Within rev-vdW-DF2, the band of the C-H stretch of CH2 bonded to C and N (the higher in wavenumber of 2 such; one mode per cell) at the reacting site before the step O-H* + O-Hf(NEtMe)3* → (O)2Hf(NEtMe)2* + HNEtMe (earlier: Hf(NEtMe)4 binds at O-H and loses NEtMe as HNEtMe) on amorphous SiO₂ surface model (OH coverage = 4.1 nm⁻²) (1.5 nm² per periodic cell) (remark: not checked against measurements; one small patch, and a learned potential made the glass) is found to have an infrared intensity I⊥ (per cell, field perpendicular to the surface plane) of 7.3 km/mol.
The reaction H2 → H* + H* (dissociative adsorption) on amorphous InGaZnO₄ with no terminating surface groups (A_cell = 1.16 nm²) was studied in r2SCAN+rVV10 (remark: one patch of a glass that a learned potential made), where its energy of the slab's highest occupied state with respect to vacuum prior to reaction equals -7.25 eV, its position of the initial slab's lowest empty electronic state relative to E_vac equals -5.33 eV and its change in outward dipole moment per cell from the initial surface to the transition state equals 0.12 e Å.
the reaction Ti(N(CH3)2)2(HCl)(NH2)* → Ti(N(CH3)2)2(NH2)* + HCl* on N/Ti-terminated TiN(100) was studied in r2SCAN+rVV10//rev-vdW-DF2 (remark: the same calculation in rev-vdW-DF2 missed its lab check; only an estimate, as no saddle converged; a reactant or product has no intact minimum; further bonds break past the saddle), where its activation energy from the adsorbed reactant equals 0.30 eV.
isolated Cu atom on a suspended pristine 1H-NbS₂ monolayer was studied in RPBE on rev-vdW-DF2 geometries (remark: not checked against measurements), where its penetration barrier through the sheet from the landing site equals 3.03 eV.